MgRuB2 (magnesium ruthenium boride) [Pnma, #62] / r2SCAN meta-GGA / formation energy from the elements -0.23 eV atom⁻¹
Li3CaCu2 [Cmmm] / r2SCAN meta-GGA / formation energy from the elements 0.04 eV atom⁻¹
CaSnP2 [P3m1] / r2SCAN meta-GGA / formation energy from the elements -0.47 eV atom⁻¹
Ba2TiSnO6 (barium titanium tin oxide) [Fm-3m, #225] / r2SCAN+rVV10 / formation energy from the elements -3.03 eV atom⁻¹
Cs2LiAlP2 (cesium lithium aluminum phosphide) [Ibam, #72] / r2SCAN+rVV10 / formation energy from the elements -0.79 eV atom⁻¹
Y3CuO6 (yttrium copper oxide) [Cmmm, #65] / r2SCAN+rVV10 / formation energy from the elements -3.09 eV atom⁻¹
intermetallic CuIn4 [Im-3m, #229] / r2SCAN meta-GGA / formation energy from the elements 0.03 eV atom⁻¹
Cs2PbCl2F2 [I4/mmm, #139] / r2SCAN+rVV10 / formation energy from the elements -2.42 eV atom⁻¹
intermetallic LiSn3 [Cmce, #64] / r2SCAN meta-GGA / formation energy from the elements -0.05 eV atom⁻¹
bismuth(V) fluoride [I4/m, #87] / r2SCAN+rVV10 / formation energy from the elements -1.98 eV atom⁻¹
YAgS2 (yttrium silver sulfide) [Pnma, #62] / r2SCAN meta-GGA / formation energy from the elements -1.57 eV atom⁻¹
ZrCuSiP [P4/nmm, #129] / r2SCAN+rVV10 / formation energy from the elements -0.81 eV atom⁻¹
Ca2AlSi3 (calcium aluminum silicide) [Fmmm, #69] / r2SCAN meta-GGA / formation energy from the elements -0.39 eV atom⁻¹
MgPtSi (magnesium platinum silicide) [P213, #198] / r2SCAN meta-GGA / formation energy from the elements -0.64 eV atom⁻¹
ordered Na0.5Li1.5S [Pmc21, #26] / r2SCAN+rVV10 / formation energy from the elements -1.42 eV atom⁻¹
CaNi4Si (calcium nickel silicide) [P-6m2, #187] / r2SCAN meta-GGA / formation energy from the elements -0.34 eV atom⁻¹
Bi2Sn2Te5 (bismuth tin telluride) [P-3m1, #164] / optB86b-vdW / formation energy from the elements -0.26 eV atom⁻¹
ThHfO4 (thorium hafnium oxide) [C2/c, #15] / r2SCAN meta-GGA / formation energy from the elements -3.95 eV atom⁻¹
intermetallic MgRh2Al [Fm-3m, #225] / DFT (PBEsol) / formation energy from the elements -0.81 eV atom⁻¹
vanadium monohydride [Cccm, #66] / r2SCAN meta-GGA / formation energy from the elements -0.28 eV atom⁻¹
NdPtAsO [Pmmn, #59] / r2SCAN+rVV10 / formation energy from the elements -1.98 eV atom⁻¹
LuMgCo2B8 (lutetium magnesium cobalt boride) [Amm2, #38] / r2SCAN meta-GGA / formation energy from the elements -0.42 eV atom⁻¹
Pb2InTe3 (lead indium telluride) [P-3m1, #164] / r2SCAN+rVV10 / formation energy from the elements -0.42 eV atom⁻¹
intermetallic Li3Ga [Fm-3m, #225] / DFT (PBEsol) / formation energy from the elements -0.21 eV atom⁻¹
Ca5Zn4Ga [P4/mmm] / r2SCAN meta-GGA / formation energy from the elements -0.28 eV atom⁻¹
ordered Sr0.5Ca0.5Hg [P4/mmm, #123], nonmagnetic calculation / r2SCAN meta-GGA / formation energy from the elements -0.59 eV atom⁻¹
AgC4N3 [Cmcm] / r2SCAN meta-GGA / formation energy from the elements 0.50 eV atom⁻¹
intermetallic Ba2Pd2Tl [Immm, #71] / r2SCAN+rVV10 / formation energy from the elements -0.55 eV atom⁻¹
RbKO [Pnma] / r2SCAN meta-GGA / formation energy from the elements -1.11 eV atom⁻¹
intermetallic ThPa3Co4Sn4 [C2, #5], nonmagnetic calculation / r2SCAN meta-GGA / formation energy from the elements -0.40 eV atom⁻¹
Rb2K2Nb2O7 (rubidium potassium niobium oxide) [P-3m1, #164] / r2SCAN+rVV10 / formation energy from the elements -2.42 eV atom⁻¹
BaBeBP2 [Pmc21] / r2SCAN meta-GGA / formation energy from the elements -0.54 eV atom⁻¹